Simulation summary

When gaseous Pt(NH2)(acac) (name: (acetylacetonato)(amido)platinum) is calculated with ωB97X-D3(BJ), the Hirshfeld partial charge on platinum is 0.25 e, the q_Hirshfeld(NH2 ligand) is -0.09 e and the stockholder (Hirshfeld) charge of the coordinated acetylacetonate is -0.16 e.